First-principles data

zinc-blende SiGe in F-43m
functional: MACE-MPA-0 (machine-learned potential)
cell volume per atom: 21.7 A^3/atom

cubic TiY3O in Pm-3m
functional: MACE-MPA-0 (machine-learned potential)
formation energy: -1.09 eV/atom